Simulation summary

Compound & Case & Theory & Remark & net Cu deposition per ALD cycle at 400 °C [atoms/nm²] \\
\hline
thermal atomic layer deposition of Cu on Cu(111) using [CuCl]3 and Si$_{2}$H$_{6}$ & doses: 10 Pa for 2 s then 100 Pa for 10 s, with 5 s purges & a mean-field microkinetic model on r2SCAN+rVV10//rev-vdW-DF2 (worse than guessing on published processes) & this model missed its lab check; growth may be false or begin too cold, as the functionals may put it too far downhill; some by-products' volatility is assumed; unlimited, CVD-like growth from an endless supply of gas; growth counts as unlimited only by its amount, and may be saturated & 49 \\